DFT results

crystal; case; functional; remark; result
NH2/NH-terminated a-Si3N4 (4.3 NH2 nm⁻², 4.3 NH nm⁻²); etch step (*N)3Si(NH2) + HCl(g) → (*N)3SiCl + NH3(g) (HCl replacing NH2), Si center with Si-N distances of 1.73, 1.73, 1.79 and 1.79 Å before reaction, 1.73 Å bond cleaved, 1.16 nm² simulation cell; r2SCAN+rVV10; "a proton is already shared or passed in the adsorbed state; one patch of a glass that a learned potential made; one site of one small amorphous model; the surface is metastable, as it has a lower form"; zero-point correction to the adsorption energy before reaction 0.15 eV
hydroxylated anatase TiO2(001), with 4.7 terminal OH per nm²; reaction O-H* + TiF4 → O-TiF3* + HF (first ligand exchange), 1.28 nm² cell; r2SCAN+rVV10; -; "zero-point correction to the adsorption energy before reaction 0.06 eV; zero-point correction to the reaction energy (from the separated reactants to the separated products) -0.02 eV"
Si(100)-(2×1), with one NH2 and one H on each dimer, and every NH2 on the same side of the row; etch step (*Si)2(*SiH)Si(NH2) + HBr(g) → (*Si)(*SiH)SiBr(NH2) + *SiH (HBr breaking the Si-Si back bond), 1.18 nm² cell; r2SCAN+rVV10; a proton is already shared or passed in the adsorbed state; zero-point correction to the adsorption energy before reaction 0.16 eV
amorphous Ta2O5 with 4.7 OH per nm²; etch step *Ta + *OH + HF(g) → *Ta-F + H2O(g) (HF turning OH into H2O), at a site with one Ta that starts bonded to O at 1.90, O at 1.90, O at 1.90, O at 2.04, O at 2.09 and O at 2.10 Å, 1.27 nm² cell; r2SCAN+rVV10; "one patch of a glass that a learned potential made; other bonds change too; the surface is metastable, as it has a lower form"; zero-point correction to the adsorption energy before reaction 0.1 eV